Calculated properties

GGA-PBEsol gives CuLiRbBr4 (I-4m2, tetragonal) a formation enthalpy of -1.03 eV atom⁻¹.